First-principles data

We ran SCAN+rVV10 on Ba2Sr2Ti2Se5S3 (#1) and found that its effective mass of electrons is 1.41 m0.

When Ti3In2Al (#123) is calculated with GGA-PBEsol (remark: without LO-TO splitting), the highest optical phonon frequency at Γ is 320 cm^-1.

When SiGe (#4) (-1% uniaxial strain along [100]) is calculated with HSE, the calculated Eg^dir is 1.476 eV.

We ran GGA-PBEsol on TaRhSn (#216) (remark: without LO-TO splitting) and found that its highest optical phonon frequency at Γ is 225 cm^-1.

We ran PET-MAD-S 1.6 (machine-learned potential) on RbRhTe2 (#166) (remark: without LO-TO splitting) and found that its highest optical phonon frequency at Γ is 198 cm^-1.

When Ti3TaGe2 (#164) is calculated with PET-MAD-S 1.6 (machine-learned potential), the shear modulus (VRH average) is 63.09 GPa, the E_VRH is 164.5 GPa, the elastic stiffness constant C11 is 232.4 GPa, the elastic stiffness constant C12 is 127.5 GPa, the elastic stiffness constant C13 is 57.74 GPa and the elastic stiffness constant C33 is 308.7 GPa.

We ran rVV10 on Sn2STe (R-3m) (at 2 GPa) and found that its minimum optical phonon frequency ω_min at the Γ point (imaginary modes negative) is -26.92 cm^-1.

When Zr3BC3 (#123) is calculated with HSE, the ΔEf is -0.86 eV atom⁻¹.

We ran PBEsol+D3(BJ) on CdHg4Se5 (#119) (remark: doubtful: it includes the strain energy of another functional's geometry) and found that its ΔEf is -0.22 eV atom⁻¹.

We ran GGA-PBEsol on MgLa4Al (#123) and found that its minimum optical phonon frequency ω_min at the Γ point (imaginary modes negative) is 36.56 cm^-1.

When Li2Ca2PAs (#187) is calculated with MACE-MPA-0 (machine-learned potential), the minimum optical phonon frequency ω_min at the Γ point (imaginary modes negative) is 47.34 cm^-1.

We ran GGA-PBEsol on AuCd2AlSe4 (#121) and found that its B0 is 60 GPa.